Q: What does vdW-DF-cx give for TaHfGe2Si2 (C2)?
A: The formation energy is -0.4 eV per atom.

Task: estimate the PET-OMat-S (machine-learned potential) result for In3Pt2Zn (R3m).
Answer: formation energy -0.4 eV per atom